Simulation summary

[PBE] CoNi3Si8 in Pm-3m, substitutional Pt impurity at the Ni site (PtNi), substituted fraction x = 1/6: lattice constant a = 5.461 Å, doped-site bond distance d_avg, averaged over the 8 nearest neighbours = 2.461 Å, volumetric strain based on volume per atom = 3.079 %
[SevenNet-0+D3(BJ) (machine-learned potential)] Al5PSbAs3 in P1, neutral Al-site vacancy (VAl) (next to 2 As and 2 Sb), supercell size: 30 atoms, reference: pure elements: ΔE_f = 1.45 eV
[HSE06@PBE] CaPbB4C4 in I422, (100) surface, 10.8 Å film: calculated lowest direct band-gap energy E_dir = 1.447 eV
[PET-OMat-S (machine-learned potential)] Zn2AlCr3S8 in R-3m: G_VRH = 38.66 GPa, E_Hill = 100.8 GPa, ω_max(Γ) of the simulation cell = 389.6 1/cm, alloy formation enthalpy from the I41/amd parent compounds ZnCr2S4 and ZnAl2S4 = -0.305 meV per atom, VRH Poisson's ratio = 0.304, longitudinal sound speed in the polycrystalline material = 6.062 km s⁻¹
[HSE06] zirconium germanate (ZrGeO4) in I-4m2, (100) face, thickness t = 7.6 Å: calculated lowest direct band-gap energy E_dir = 4.755 eV
[PBEsol] HgMg2ZnS2Te2 in P1: volume per atom = 26.9 Å³/atom
[WC] rock-salt TiN in Fm-3m, (110) surface, 9.0 Å film: average DOS within approximately ±0.2 eV of the Fermi level = 0.385 states/eV per atom
[r2SCAN+D4] gallium(II) sulfide (GaS) in R-3m, neutral S-site vacancy (VS), biaxially strained by +2.4% in the (0001) plane, supercell of 52 atoms, sulfur-rich (remark: doubtful: it includes the strain energy of another functional's geometry): ΔE_f = 3.70 eV